First-principles data

scandium selenide Sc₂Se₃ (space group Fddd), (001) surface plane, 5.7 Å film
functional: PET-MAD-S 1.6 (machine-learned potential)
γ_surf: 0.57 J/m^2

cubic ZrCaF₆ (space group Fm-3m), (110) surface plane, 12.0 Å film
functional: SevenNet-l3i5 (machine-learned potential)
γ_surf: 0.60 J/m^2

intermetallic TaAu₄ (space group I4/mmm), (110) surface plane, 8.2 Å film
functional: r2SCAN meta-GGA
γ_surf: 1.47 J/m^2

Co₂Mn₂SiGe (space group P-6m2), (11-20) surface plane, 4.0 Å film
functional: HSE06 hybrid DFT
remark: doubtful: it includes the strain energy of another functional's geometry
γ_surf: 1.26 J/m^2

intermetallic MgYSc₄ (space group P4/mmm), (101) surface plane, 9.6 Å film
functional: PET-OMat-S (machine-learned potential)
γ_surf: 1.04 J/m^2

AgYOSe (space group R-3m), (11-20) surface plane, 3.9 Å film
functional: SevenNet-l3i5 (machine-learned potential)
γ_surf: 0.47 J/m^2

iron aluminum boride Fe₃Al₂B₂ (space group Cmmm), (110) surface plane, 5.7 Å film
functional: HISS
remark: doubtful: it includes the strain energy of another functional's geometry
γ_surf: 2.24 J/m^2

Y6As5Bi (space group C2/m), (010) surface, 12.4 Å film
functional: optB88-vdW
remark: doubtful: it includes the strain energy of another functional's geometry
γ_surf: 1.57 J/m^2